Computed values

β-Si3N4(0001) with 6.0 NH2 and 6.0 NH per nm², N atom (in C4H15HfN4; bonded to 2 C and Hf; one of 2 alike) of the adsorbed product of the step N-Hf(NMe2)3* + N2H4 → N-Hf(NMe2)2(NHNH2)* + HNMe2 (earlier: Hf(NMe2)4 binds at N-H and loses NMe2 as HNMe2), coverage 0.67 per nm²
functional: r²SCAN on r²SCAN+rVV10 geometries
remark: the product may have lower forms
Bader charge of N (ground state): -1.25 e
Bader charge of N (with the core hole, counting its charge): -1.18 e
adsorbate's gain of Bader electrons with the core hole (which overstates the charge transfer): 0.16
range of the initial-state N 1s shifts over the like atoms (highest less lowest): 0.32 eV